Q: What does HSE06 give for a P interstitial (P_i) in 3C-gallium monophosphide (charge 0, spin 1/2, about Cs symmetry, nucleus: P with 4 Ga at 2.36 to 2.39 Å, 3.12 Å from the atom with the most spin, mean of 2 alike) (remark: the isotropic part lacks core polarization)?
A: The weakest principal phosphorus-31 hyperfine coupling is 103 MHz, the intermediate-magnitude principal value of the ³¹P hyperfine tensor is 104 MHz and the largest-magnitude principal value of the ³¹P hyperfine tensor is 124 MHz.